Calculated properties

crystal & system & theory & remark & result \\
\hline
aqueous scission of the Si-Si bond in SiH$_{2}$-Si by OH⁻ together with N(CH$_{3}$)$_{4}$⁺ on the edge of a 10-atom silicon cage terminated with H, a cluster model of Si (100) & 3 further explicit waters, etchant at 1 mol/L, its parts already together, associative path & ωB97M-V/C-PCM//B3LYP-D4 & this method missed its lab check & effective activation Gibbs energy at 25 °C (maximum rise above the lowest preceding minimum, reactants included) 35.0 kJ mol⁻¹; lg(k/s⁻¹) per bond from Eyring theory at 25 °C and c(preassociated etchant) = 1 mol/L 6.7 \\
aqueous cleavage of the Si-P bond of Si(OH)3-PH2 (a cluster model of phosphorus-doped silicon) by HF & 3 further explicit waters, etchant at 1 mol/L, an alternative to the lowest path found, direct path with no adduct & PBE0-D3(BJ)/SMD//B3LYP-D4 & this method missed its lab check & effective activation Gibbs energy at 25 °C (maximum rise above the lowest preceding minimum, reactants included) 65.1 kJ mol⁻¹ \\